Simulation summary

optB88-vdW//rev-vdW-DF2 predicts that H₂(ads) → 2 H(ads) on Mo(110) with 10.7 preadsorbed H atoms per nm² (1.12 nm² cell) (remark: the same calculation in rev-vdW-DF2 missed its lab check on clean surfaces' barriers) has a reverse activation barrier from the separately adsorbed products of 1.09 eV, a transition-state level on the energy profile, with the gas-phase reactant as zero of -0.10 eV and a transition-state destabilization relative to the clean surface, both energies referenced to the gas (positive = less stable) of 0.17 eV.
r2SCAN+rVV10//rev-vdW-DF2 gives the reaction RhF* → Rh* + F* on Rh(111) precovered with 23.8 B per nm² (1.01 nm² cell) (remark: the same calculation in rev-vdW-DF2 missed its lab check on clean surfaces' barriers; the surface itself rearranges; the layer rearranges into a lower form than its reference; an adsorbed state may be short-lived; the layer has a lower arrangement that the search missed; the saddle has no imaginary mode on a rigid slab; counts from the reactant's rearranged layer; the slab's lower magnetic state isn't used) a reverse activation barrier from the separately adsorbed products of 1.80 eV.
RPBE//rev-vdW-DF2 predicts that SiH₄* dissociation to SiH₃* + H* on Si/Ir(111) with 7.8 Si atoms/nm² (1.03 nm² cell) has a reverse activation barrier from the separately adsorbed products of 1.36 eV and a transition-state level on the energy profile, with the gas-phase reactant as zero of 0.53 eV.
RPBE//rev-vdW-DF2 gives the reaction Ru(cyclo[C(CHCH3)CHCHCHCH])* → Ru* + cyclo[C(CHCH3)CHCHCHCH]* on Al-terminated RuAl(100) precovered with 7.4 Al per nm² (1.07 nm² cell) (remark: an adsorbed state may be short-lived; a lower path, on which other bonds change too, may exist; only an estimate, as no saddle converged) a reverse activation barrier from the separately adsorbed products of 0.64 eV.
RPBE//rev-vdW-DF2 predicts that the reaction Ru(PF3)* → Ru* + PF3* on Ru(0001) precovered with 5.9 P per nm² (1.02 nm² cell) (remark: the surface itself rearranges; an adsorbed state may be short-lived; the barrier may be too low, as DFT didn't follow the whole path) has a reverse activation barrier from the separately adsorbed products of 0.64 eV.
r2SCAN+rVV10//rev-vdW-DF2 gives the reaction NH* → H* + N* on Al/Ni-terminated NiAl(110) precovered with 10.7 O per nm² (0.94 nm² cell) (remark: the same calculation in rev-vdW-DF2 missed its lab check on clean surfaces' barriers; the surface itself rearranges) a reverse activation barrier from the separately adsorbed products of 1.38 eV and a transition-state destabilization relative to the clean surface, both energies referenced to the gas (positive = less stable) of -0.50 eV.
RPBE//rev-vdW-DF2 predicts that the HI(a) → H(a) + I(a) step on a tetragonal MoSi₂(112) slab with Si termination and a pre-existing O adlayer of 14.5 atoms per nm² (1.24 nm² cell) (remark: the surface itself rearranges; the layer has a lower arrangement that the search missed; may include a further rebuilding of the surface; the products may have a lower form, or attract) has a reverse activation barrier from the separately adsorbed products of 1.72 eV.
r2SCAN+rVV10//rev-vdW-DF2 gives Al(CH₃)₃_ads → Al(CH₃)₂_ads + CH₃_ads on CuAl₂(001) (θ phase, Al termination, 21.9 preadsorbed Cu/nm²) (1.46 nm² cell) (remark: the same calculation in rev-vdW-DF2 missed its lab check on clean surfaces' barriers; the surface itself rearranges; the layer rearranges into a lower form than its reference; an adsorbed state may be short-lived; the layer has a lower arrangement that the search missed; the barrier may be too high, as the path starts above the reactants' lowest state; counts from the reactant's rearranged layer; the top may be too high, as its layer is in a higher form than the reactant's; the layer is metastable; the products may have a lower form, or attract) a reverse activation barrier from the separately adsorbed products of 0.36 eV.